First-principles data

formula  symmetry  system  theory  remark  net magnetization [μB per atom]
MnFe3Co  Imm2  -  r2SCAN meta-GGA  doubtful: the result may owe much to the strain of another method's geometry  2.51
RuCo2Ni  R3m  (11-20) surface, 5.1 Å film  GGA-PBEsol  -  0.96
CrTa2S6  C2/m  ultrathin sheet, 1L  rVV10  -  0.27
PtFe4  I4/m  (110) face, 13.8 Å slab  GGA-PBEsol  -  2.26
Al4MoTi  Imma  (110) face, 8.2 Å slab  HSE06 hybrid DFT  -  0.13
CeSb  Fm-3m  (001) face, 12.5 Å slab  r2SCAN meta-GGA  -  0.50
Mn2CoAl2B2  Cmmm  (100) surface, 5.7 Å film  GGA-PBEsol  -  0.53
Fe2CsSbP  Cmcm  -  GGA-PBEsol  -  0.25